Simulation summary

When the reaction O-H* + Ru(PhEt)(Et-chd) → O-Ru(PhEt)(Et-chd·H)* (Ru(PhEt)(Et-chd) = (1-ethyl-1,4-cyclohexadiene)(ethylbenzene)ruthenium) on amorphous SiO2 surface with an OH density of 4.1 nm⁻² (1.45 nm² cell) is calculated with optB88-vdW//r²SCAN+rVV10 (remark: r2SCAN+rVV10 missed its lab check on barriers; a higher saddle may lie on the way; a lower path may exist; an approximate top, which may be no true saddle; one patch of a glass that a learned potential made; the slab has a lower form), the ΔE_TS (vs. separated reactants) is -1.17 eV. When the reaction Ru(tmm)(CO)3 → Ru(tmm)(CO)3* (between the inhibitors; Ru(tmm)(CO)3 = tricarbonyl(trimethylenemethane)ruthenium) at a full inhibitor layer of pivalic acid (bound by tBuCOOH → C5H9O2* + ½ H2; 3.8 per nm²), less one molecule per cell, on bare Ru(0001) (1.57 nm² cell) is calculated with optB88-vdW//r²SCAN+rVV10 (remark: not checked against measurements; the inhibitors move aside, over an unknown barrier; the top may be a constrained point on the way into the layer), the ΔE_TS (vs. separated reactants) is -0.03 eV and the surface reaction barrier starting from the adsorbed state is 0.67 eV.